HSE gives a two-dimensional (2D) nanosheet of Bi2TaNbSe8 (remark: doubtful: it includes the strain energy of another functional's geometry) an energy of mixing from BiTaSe4 and BiNbSe4 as such sheets of -0.535 meV/atom.